{"compound": "Be2IrCo", "space_group": "Fm-3m", "method": "r2SCAN", "average volume per atom [A^3/atom]": 10.0}
{"compound": "Ti2O", "space_group": "Pnnm", "method": "r2SCAN", "average volume per atom [A^3/atom]": 12.0}